Q: What does r²SCAN give for tetragonal Ir2ZnGa2 (P4/mbm, No. 127)?
A: The Drude plasma frequency is 5.35 eV, the Fermi velocity vF (rms) is 7.87 ×10⁵ m/s, the λ × ρ0 is 14.0 ×10⁻¹⁶ Ω m², the min. plasma freq. is 4.73 eV, the maximum plasma frequency is 5.63 eV and the figure of merit ρλ along the optimal transport axis is 13.3 ×10⁻¹⁶ Ω m².

Task: estimate the r²SCAN result for SrS4O13 (C2/c).
Answer: ΔE(VB1–VB2) 0.00 eV